Computed values

| Crystal | Space group | Case | Functional | Result |
|---|---|---|---|---|
| rhombohedral Ga2TeSe | R-3m, No. 166 | strained +1.5% in shear between [11-20] and [1-100] | DFT (PBEsol) | average nearest-neighbour interatomic distance 2.768 Å; d_min(Ga–first shell) 2.738 Å; longest Ga bond length in the first coordination shell 2.879 Å |
| orthorhombic InTaO4 | Cmmm, No. 65 | strained +3% in shear between [010] and [100] | DFT (r2SCAN) | average nearest-neighbour interatomic distance 2.004 Å; d_min(In–first shell) 2.119 Å; longest In bond length in the first coordination shell 2.225 Å |